Computed values

## a-In–Ga–Zn–O with cation ratio In:Ga:Zn = 1:4:1, O atom (bonded to 1 Ga and 3 Zn at 1.84 to 2.16 Å), defect-free, quenched sample 8
r2SCAN with semicore states results
remark: such values missed their lab check; a learned potential made the glass; the sign means little, as η is near 1
¹⁷O C_Q: -3.38 MHz